Computed values

triclinic C₁₅H₁₅NO₅ (P-1, No. 2) / r2SCAN+rVV10 / number of electrons in occupied 2p states per C atom: 2.6 / C 2p-band center vs. VBM (occupied states): -5.22 eV / number of electrons in occupied 1s states per H atom: 0.7 / H 1s-band center vs. VBM (occupied states): -5.40 eV / number of electrons in occupied 2p states per O atom: 4.4 / O 2p-band center vs. VBM (occupied states): -3.87 eV
Sc2Ni3Ge (P63/mmc) / r2SCAN / number of electrons in occupied 3d states per Sc atom: 1.9 / centroid of the occupied Sc 3d PDOS (E_F = 0): -2.30 eV / number of electrons in occupied 3d states per Ni atom: 8.8 / centroid of the occupied Ni 3d PDOS (E_F = 0): -2.18 eV / number of electrons in occupied 4s states per Ge atom: 1.4 / centroid of the occupied Ge 4s PDOS (E_F = 0): -9.65 eV
monoclinic C₃H₉AlCl₂OSi (P2₁/c, No. 14) / r2SCAN+rVV10 / number of electrons in occupied 3p states per Al atom: 0.7 / Al 3p-band center vs. VBM (occupied states): -2.79 eV / number of electrons in occupied 1s states per H atom: 0.8 / H 1s-band center vs. VBM (occupied states): -4.76 eV / number of electrons in occupied 3p states per Si atom: 1.6 / Si 3p-band center vs. VBM (occupied states): -3.74 eV
Sr2PdBi3 (Pmm2) / r2SCAN+rVV10 / number of electrons in occupied 4d states per Pd atom: 9.5 / centroid of the occupied Pd 4d PDOS (E_F = 0): -2.66 eV / number of electrons in occupied 6s states per Bi atom: 1.8 / centroid of the occupied Bi 6s PDOS (E_F = 0): -10.78 eV / number of electrons in occupied 6p states per Bi atom: 3.9 / centroid of the occupied Bi 6p PDOS (E_F = 0): -2.30 eV
triclinic C₂H₃AgN₃O₄Re (P-1, No. 2) / r2SCAN+rVV10 / number of electrons in occupied 4d states per Ag atom: 9.8 / Ag 4d-band center vs. VBM (occupied states): -1.98 eV / number of electrons in occupied 5d states per Re atom: 3.9 / Re 5d-band center vs. VBM (occupied states): -5.71 eV / number of electrons in occupied 2p states per C atom: 2.5 / C 2p-band center vs. VBM (occupied states): -6.62 eV
Y8RhIn3 (P63mc) / r2SCAN / number of electrons in occupied 5p states per In atom: 2.6 / centroid of the occupied In 5p PDOS (E_F = 0): -1.78 eV
orthorhombic Ge5 Pr2 Rh3 (Ibam, No. 72) / r2SCAN / number of electrons in occupied 4p states per Ge atom: 2.7 / centroid of the occupied Ge 4p PDOS (E_F = 0): -3.41 eV
cubic La1 Rh1 Te1 (F-43m, No. 216) / r2SCAN+rVV10 / number of electrons in occupied 5s states per Te atom: 1.6 / Te 5s-band center vs. VBM (occupied states): -11.74 eV / number of electrons in occupied 5p states per Te atom: 4.3 / Te 5p-band center vs. VBM (occupied states): -3.67 eV
Ni4Cu5 (I4/mmm) / r2SCAN / number of electrons in occupied 3d states per Ni atom: 8.9 / centroid of the occupied Ni 3d PDOS (E_F = 0): -1.79 eV / number of electrons in occupied 3d states per Cu atom: 9.8 / centroid of the occupied Cu 3d PDOS (E_F = 0): -2.94 eV
tetragonal In4 Pd5 Ti1 (P4/mmm, No. 123) / r2SCAN / number of electrons in occupied 5p states per In atom: 2.1 / centroid of the occupied In 5p PDOS (E_F = 0): -3.78 eV
orthorhombic As2 Cu1 Sn1 (Pmn2₁, No. 31) / r2SCAN / number of electrons in occupied 3d states per Cu atom: 9.7 / centroid of the occupied Cu 3d PDOS (E_F = 0): -2.98 eV / number of electrons in occupied 5s states per Sn atom: 1.4 / centroid of the occupied Sn 5s PDOS (E_F = 0): -7.80 eV / number of electrons in occupied 5p states per Sn atom: 2.2 / number of electrons in occupied 4s states per As atom: 1.7
orthorhombic H5 Pa1 Tc1 (Immm, No. 71) / r2SCAN / number of electrons in occupied 1s states per H atom: 1.0 / centroid of the occupied H 1s PDOS (E_F = 0): -5.76 eV
tetragonal Al1 Ca2 Ga7 (P-4m2, No. 115) / r2SCAN / number of electrons in occupied 4s states per Ga atom: 1.1 / centroid of the occupied Ga 4s PDOS (E_F = 0): -7.02 eV / number of electrons in occupied 4p states per Ga atom: 2.4 / centroid of the occupied Ga 4p PDOS (E_F = 0): -3.74 eV / number of electrons in occupied 3p states per Al atom: 2.1 / centroid of the occupied Al 3p PDOS (E_F = 0): -4.13 eV
NaCHN4·H2O (Pmma) / r2SCAN+rVV10 / number of electrons in occupied 2p states per C atom: 2.6 / C 2p-band center vs. VBM (occupied states): -4.79 eV / number of electrons in occupied 2p states per O atom: 5.1 / O 2p-band center vs. VBM (occupied states): -3.05 eV / number of electrons in occupied 2p states per N atom: 3.4 / N 2p-band center vs. VBM (occupied states): -3.18 eV
orthorhombic Fe1 Zr2 (Pnma, No. 62) / r2SCAN / number of electrons in occupied 4d states per Zr atom: 3.2 / centroid of the occupied Zr 4d PDOS (E_F = 0): -1.70 eV / number of electrons in occupied 3d states per Fe atom: 6.8 / centroid of the occupied Fe 3d PDOS (E_F = 0): -1.91 eV
Sc4ZnGa3 (R-3m) / r2SCAN / number of electrons in occupied 4p states per Ga atom: 2.6 / centroid of the occupied Ga 4p PDOS (E_F = 0): -2.52 eV